First-principles data

We ran detailed balance with unit sticking on rev-vdW-DF2 on SiF3I adsorbed on Si-terminated Mo3Si(110) (remark: this method missed its lab check on binding energies) and found that its desorption rate constant at 200 °C, log10(k/s⁻¹) is 11.5, its desorption rate constant at 300 °C, log10(k/s⁻¹) is 12.2 and its desorption rate constant at 400 °C, log10(k/s⁻¹) is 12.7.

We ran PBEsol on wurtzite GaN co-doped with Be (12.5% of cation sites) and Sn (12.5% of cation sites) (stress-free, one quasi-random Ga36Be6Sn6N48 cell, single domain) (remark: not checked against measurements) and found that its piezoelectric tensor element e33 is 0.86 C m⁻², its piezoelectric tensor element e31 is -0.45 C m⁻², its piezoelectric tensor element e15 is -0.29 C m⁻² and its substrate-clamped piezoelectric coefficient (e<sub>31</sub>,f) is -0.68 C m⁻².

When antipolar orthorhombic (Pbca) Hf0.5Zr0.5O2 with Y on 6.25% of the cation sites and compensating vacancies on 1.56% of the O sites (stress-free, one quasi-random Hf15Zr15Y2O63 cell) is calculated with r²SCAN+rVV10, the cell volume normalised by the number of cation sites is 33.63 Å³.

When an In atom (with a share of the trapped electrons; neighbours O at 2.05, 2.14, 2.15 and 2.37 Å; nearest metal In at 2.82 Å; 5.1 Å from the defect) at interstitial H (charge -1; as a hydroxyl; nearest metals Zn at 2.3 Å, In at 2.4 Å, In at 2.7 Å, In at 2.8 Å and In at 3.0 Å) in amorphous multicomponent oxide with In, Ga and Zn cations in a mole ratio of 3:1:2 is calculated with HSE06 on r²SCAN geometries (remark: such values missed their lab check, which had only other elements; a learned potential made the glass; metals trap two of the electrons, and in HSE06 such forms are almost never as stable as charge +1; includes a lasting rearrangement of the glass), the ¹¹⁵In NMR quadrupolar coupling parameter C_Q is -366 MHz and the electric field gradient asymmetry parameter is 0.22.